First-principles data

We ran PET-OMAD-S (machine-learned potential) on GaPS2TeSe (space group P1, #1) (remark: without LO-TO splitting) and found that its highest-frequency Γ mode without LO–TO splitting is 499 cm^-1.